DFT results

Compound; System; Method; Remark; Result
reaction Ir(MeCp)(cod)* → Ir(cyclo[CCH2CH2CHCHCH2CH2CH])(MeCp)* + H* on Ir(211) precovered with 5.5 H per nm²; 1.82 nm² cell, cod: 1,5-cyclooctadiene; RPBE//rev-vdW-DF2; "an adsorbate's ring lies on the surface, and has nearly left its metal; the barrier may be far too high, as the path may not begin at the reactant's lowest pose; the reactant is unbound in this method, so this means little"; activation barrier from the adsorbed reactant 0.97 eV
the reaction MoHCp(CO)3* → MoHCp(CO)2* + CO* on Mo(110) precovered with 9.1 CO per nm²; 1.75 nm² cell; RPBE//rev-vdW-DF2; the saddle has no imaginary mode on a rigid slab; "activation barrier from the adsorbed reactant 0.20 eV; energy of the transition state less that on the clean surface, both relative to the gas 2.49 eV"
surface reaction HCHO_ads → HCO_ads + H_ads on Ru(0001) with 2.0 × 10¹⁴ cm⁻² of preadsorbed CH2CHCHCH2; slab area 1.02 × 10⁻¹⁴ cm² per cell; optB88-vdW//rev-vdW-DF2; the same calculation in rev-vdW-DF2 missed its lab check on clean surfaces' barriers; "activation barrier from the adsorbed reactant 0.30 eV; energy of the transition state less that on the clean surface, both relative to the gas -0.02 eV"
the reaction HI* → H* + I* on Rh(111) precovered with 1.9 acac per nm²; 1.57 nm² cell, acac: acetylacetonate; rev-vdW-DF2; "this method missed its lab check on clean surfaces' barriers; the saddle is mainly another motion than the bond's breaking"; "activation barrier from the adsorbed reactant 0.04 eV; reverse activation barrier from the separately adsorbed products 2.04 eV"
reaction Ru(EtCp)2* → Ru(cyclo[C(CHCH3)CHCHCHCH])(EtCp)* + H* on Al-terminated RuAl(100) precovered with 1.9 (EtCp) per nm²; slab area 1.61 × 10⁻¹⁴ cm² per cell; rev-vdW-DF2; "this method missed its lab check on clean surfaces' barriers; the layer has a lower arrangement that the search missed; the layer rearranges into a higher form than its reference, and a lower one may exist; the search may have missed a lower arrangement of the layer"; "activation barrier from the adsorbed reactant 1.67 eV; energy of the transition state relative to the gas-phase reactant 0.78 eV; energy of the transition state less that on the clean surface, both relative to the gas 0.34 eV"
Co(CH2CCH2)(CO)* → Co(CO)* + CH2CCH2* on Co(0001); -; rev-vdW-DF2; "this method missed its lab check; the saddle has no imaginary mode on a rigid slab"; activation barrier from the adsorbed reactant 0.70 eV
reaction Ni(CH2CHCH2)(Cp)* → Ni(Cp)* + CH2CHCH2* on Al/Ni-terminated NiAl(110) precovered with 10.7 H per nm²; slab area 0.94 × 10⁻¹⁴ cm² per cell; optB88-vdW//rev-vdW-DF2; "the same calculation in rev-vdW-DF2 missed its lab check on clean surfaces' barriers; DFT didn't follow the whole path"; "activation barrier from the adsorbed reactant 0.79 eV; energy of the transition state relative to the gas-phase reactant 0.11 eV"
the reaction Al(CH3CH(CH2)CH3)2(acac)* → Al(CH3CH(CH2)CH3)2* + acac* on Al/Cu-terminated θ-CuAl2(101); acac: acetylacetonate; r2SCAN+rVV10//rev-vdW-DF2; the same calculation in rev-vdW-DF2 missed its lab check; "activation barrier from the adsorbed reactant 0.08 eV; energy of the transition state relative to the gas-phase reactant -1.24 eV"
reaction MoH2Cp2* → MoH2(Cp)* + (Cp)* on Si-terminated tetragonal MoSi2(112) precovered with 4.8 CH3 per nm²; slab area 1.65 × 10⁻¹⁴ cm² per cell; r2SCAN+rVV10//rev-vdW-DF2; "the same calculation in rev-vdW-DF2 missed its lab check on clean surfaces' barriers; the surface itself rearranges; the layer rearranges into a higher form than its reference, and a lower one may exist; DFT didn't follow the whole path"; "activation barrier from the adsorbed reactant 2.78 eV; energy of the transition state relative to the gas-phase reactant 2.28 eV"
reaction Al(dmap)(CH3)* → Al(CH3)* + dmap* on Al-terminated Ni2Al3(10-11); dmap: 1-dimethylamino-2-propoxide; rev-vdW-DF2; "this method missed its lab check; DFT didn't follow the whole path"; activation barrier from the adsorbed reactant 0.94 eV
the reaction SiHCl3* → SiHCl2* + Cl* on Si-terminated PtSi(011) (axes b < a < c) precovered with 6.3 Cl per nm²; 1.58 nm² cell; optB88-vdW//rev-vdW-DF2; "the same calculation in rev-vdW-DF2 missed its lab check on clean surfaces' barriers; the barrier may be too high, as the path starts above the reactants' lowest state; the surface itself rearranges"; "activation barrier from the adsorbed reactant 2.35 eV; energy of the transition state relative to the gas-phase reactant 1.90 eV"
the reaction SiH3N(CH3)2* → N(CH3)2* + SiH3* on Si-terminated MnP-type RhSi(011) (axes b < a < c) precovered with 3.8 PF3 per nm²; 1.58 nm² cell; r2SCAN+rVV10//rev-vdW-DF2; "the same calculation in rev-vdW-DF2 missed its lab check on clean surfaces' barriers; the layer rearranges into a higher form than its reference, and a lower one may exist; an adsorbed state may be short-lived; it may split as it lands; the barrier may be far too high, as the path may not begin at the reactant's lowest pose; only an estimate, as no saddle converged"; activation barrier from the adsorbed reactant 0.34 eV